Computed values

orthorhombic Li$_{2}$CoGeO$_{4}$ (Pmn2$_{1}$, orthorhombic) was studied in DFT-r2SCAN, where its volume equals 10.7 Å³ per atom.